First-principles data

At the DFT (PBE) level, ordered W₀.₅Mo₀.₅ (Cmmm, orthorhombic) shows a density of states within about 0.2 eV of the Fermi level of 0.536 states/eV per atom. At the DFT (PBEsol) level, Cs2MnCl6 (Fm-3m) shows a magnetic moment of 0.3 μB per atom.